Computed values

| Crystal | Space group | Functional | Remark | Computed band gap [eV] |
|---|---|---|---|---|
| AgHg2InS4 | Cm | DFT (r2SCAN) | doubtful: the gap is so narrow that the bands may be crossed or inverted | 0.06 |
| Sc₂ZnSnN₄ | Pm | HSEsol | - | 1.94 |